DFT results

BaIrGa<sub>6</sub> (P4/mmm, No. 123); r2SCAN; ratio of the second-greatest to the greatest of the three principal plasma energies 1; share of sunlight that a flat surface absorbs 37 %; transmittance of daylight through a film 200 nm thick 0.00 %; plasmonic quality −ε1/ε2 at 555 nm 0.39; reflectance at 555 nm 53 %; contrast of the reflectance between polarisations at 555 nm 28 points
In<sub>2</sub>Sb<sub>2</sub>Se<sub>5</sub> (P-3m1, No. 164); r²SCAN+rVV10; ratio of the second-greatest to the greatest of the three principal plasma energies 1; share of sunlight that a flat surface absorbs 49 %; transmittance of daylight through a film 10 nm thick 24 %; plasmonic quality −ε1/ε2 at 1550 nm 0.00; reflectance at 1550 nm 45 %; contrast of the reflectance between polarisations at 1550 nm 7 points
alpha-Co<sub>3</sub>Sn<sub>2</sub>; r2SCAN; ratio of the second-greatest to the greatest of the three principal plasma energies 0.97; share of sunlight that a flat surface absorbs 42 %; transmittance of daylight through a film 200 nm thick 0.00 %; plasmonic quality −ε1/ε2 at 555 nm 0.16; reflectance at 555 nm 52 %; contrast of the reflectance between polarisations at 555 nm 4 points
Lu<sub>4</sub>SiSe<sub>3</sub> (I4/mmm, No. 139); r2SCAN; ratio of the second-greatest to the greatest of the three principal plasma energies 1; share of sunlight that a flat surface absorbs 55 %; transmittance of daylight through a film 10 nm thick 54 %; plasmonic quality −ε1/ε2 at 633 nm 0.00; reflectance at 633 nm 24 %; contrast of the reflectance between polarisations at 633 nm 2 points
NbNiP<sub>2</sub> (Pnma, No. 62); r2SCAN; ratio of the second-greatest to the greatest of the three principal plasma energies 0.92; share of sunlight that a flat surface absorbs 47 %; transmittance of daylight through a film 200 nm thick 0.00 %; plasmonic quality −ε1/ε2 at 555 nm 0.00; reflectance at 555 nm 48 %; contrast of the reflectance between polarisations at 555 nm 5 points
La4SnTe3 (I4/mmm); r²SCAN+rVV10; ratio of the second-greatest to the greatest of the three principal plasma energies 1; share of sunlight that a flat surface absorbs 62 %; plasmonic quality −ε1/ε2 at 800 nm 0.00; reflectance at 800 nm 33 %; contrast of the reflectance between polarisations at 800 nm 3 points
Zr<sub>2</sub>CuSb<sub>3</sub> (P2<sub>1</sub>/m, No. 11); r²SCAN+rVV10; ratio of the second-greatest to the greatest of the three principal plasma energies 0.97; share of sunlight that a flat surface absorbs 49 %; transmittance of daylight through a film 10 nm thick 24 %; plasmonic quality −ε1/ε2 at 1064 nm 0.00; reflectance at 1064 nm 54 %; contrast of the reflectance between polarisations at 1064 nm 18 points
Ho<sub>2</sub>Hg (I4/mmm, No. 139); r2SCAN; ratio of the second-greatest to the greatest of the three principal plasma energies 1; share of sunlight that a flat surface absorbs 44 %; plasmonic quality −ε1/ε2 at 1550 nm 0.30; reflectance at 1550 nm 70 %; contrast of the reflectance between polarisations at 1550 nm 7 points
Mg<sub>2</sub>ZrSn (P4/mmm, No. 123); r2SCAN; ratio of the second-greatest to the greatest of the three principal plasma energies 0.97; share of sunlight that a flat surface absorbs 47 %; transmittance of daylight through a film 200 nm thick 0.00 %; plasmonic quality −ε1/ε2 at 555 nm 0.00; reflectance at 555 nm 48 %; contrast of the reflectance between polarisations at 555 nm 6 points
NbPSe (Immm, No. 71); r2SCAN; ratio of the second-greatest to the greatest of the three principal plasma energies 0.93; share of sunlight that a flat surface absorbs 53 %; transmittance of daylight through a film 200 nm thick 0.00 %; plasmonic quality −ε1/ε2 at 555 nm 0.00; reflectance at 555 nm 47 %; contrast of the reflectance between polarisations at 555 nm 15 points
TbAu2Si2 (I4/mmm); r2SCAN; ratio of the second-greatest to the greatest of the three principal plasma energies 1; share of sunlight that a flat surface absorbs 45 %; transmittance of daylight through a film 200 nm thick 0.00 %; plasmonic quality −ε1/ε2 at 555 nm 0.00; reflectance at 555 nm 49 %; contrast of the reflectance between polarisations at 555 nm 1 points
Na2ZnIn3 (R-3m); r2SCAN; ratio of the second-greatest to the greatest of the three principal plasma energies 1; share of sunlight that a flat surface absorbs 19 %; transmittance of daylight through a film 200 nm thick 0.00 %; plasmonic quality −ε1/ε2 at 555 nm 2.08; reflectance at 555 nm 82 %; contrast of the reflectance between polarisations at 555 nm 8 points
CaCuIn<sub>2</sub> (Cmcm, No. 63); r2SCAN; ratio of the second-greatest to the greatest of the three principal plasma energies 0.86; share of sunlight that a flat surface absorbs 39 %; transmittance of daylight through a film 10 nm thick 18.9 %; plasmonic quality −ε1/ε2 at 555 nm 0.17; reflectance at 555 nm 61 %; contrast of the reflectance between polarisations at 555 nm 8 points
Nd<sub>2</sub>RhAg (P2<sub>1</sub>/m, No. 11); r2SCAN; ratio of the second-greatest to the greatest of the three principal plasma energies 0.91; share of sunlight that a flat surface absorbs 43 %; transmittance of daylight through a film 10 nm thick 24 %; plasmonic quality −ε1/ε2 at 350 nm 0.402; reflectance at 350 nm 53 %; contrast of the reflectance between polarisations at 350 nm 7 points
C15 HfW<sub>2</sub> (Fd-3m, No. 227); r2SCAN; ratio of the second-greatest to the greatest of the three principal plasma energies 1; share of sunlight that a flat surface absorbs 42 %; transmittance of daylight through a film 200 nm thick 0.00 %; plasmonic quality −ε1/ε2 at 555 nm 0.00; reflectance at 555 nm 58 %; contrast of the reflectance between polarisations at 555 nm 0 points
Sc<sub>12</sub>Ni<sub>6</sub>Bi (R-3, No. 148); r2SCAN; ratio of the second-greatest to the greatest of the three principal plasma energies 0.84; share of sunlight that a flat surface absorbs 45 %; transmittance of daylight through a film 10 nm thick 23 %; plasmonic quality −ε1/ε2 at 633 nm 0.00; reflectance at 633 nm 50 %; contrast of the reflectance between polarisations at 633 nm 3 points